DFT results

ordered Mg0.5Cd0.25Hg0.25Te (P3m1), biaxially strained by -2% in the (0001) plane by TASK => calculated band-gap energy 1.45 eV